Within r2SCAN meta-GGA, Pd2AgBi2 (Immm) is found to have a Pd 4d contribution to N(E_F) in states per eV per Pd atom of 0.26, an Ag 4d contribution to N(E_F) in states per eV per Ag atom of 0.054, a Bi 6s contribution to N(E_F) in states per eV per Bi atom of 0.048 and a Bi 6p contribution to N(E_F) in states per eV per Bi atom of 0.57.
Within r2SCAN+U, Hg2NiPoO6 (R-3) is found to have a Hg 5d contribution to N(E_F) in states per eV per Hg atom of 0.007, a Ni 3d contribution to N(E_F) in states per eV per Ni atom of 0.023, a Po 6p contribution to N(E_F) in states per eV per Po atom of 0.00 and an O 2p contribution to N(E_F) in states per eV per O atom of 0.026.
Within r2SCAN meta-GGA, Ba3Pd4As4 (C2/m) is found to have a Ba 5d contribution to N(E_F) in states per eV per Ba atom of 0.33, a Pd 4d contribution to N(E_F) in states per eV per Pd atom of 0.42, an As 4s contribution to N(E_F) in states per eV per As atom of 0.031 and an As 4p contribution to N(E_F) in states per eV per As atom of 0.54.
Rh2AuZn3 (Cmmm) was studied in r2SCAN meta-GGA, where its Rh 4d contribution to N(E_F) in states per eV per Rh atom equals 0.27, its Au 5d contribution to N(E_F) in states per eV per Au atom equals 0.022 and its Zn 3d contribution to N(E_F) in states per eV per Zn atom equals 0.008.